Within a mean-field microkinetic model on RPBE//rev-vdW-DF2 (worse than guessing on published processes), thermal ALD of Mo on Mo(110) from MoOF4, then CH3CH2I, then H2 (doses: 10 Pa for 2 s then 100 Pa for 10 s then 100 Pa for 10 s, with 5 s purges) (remark: this model missed its lab check; saturation is unsure, as dense layers rebuild the surface; self-limited growth) is found to have a net growth per cycle of molybdenum at a deposition temperature of 300 °C of 0.79 atoms/nm².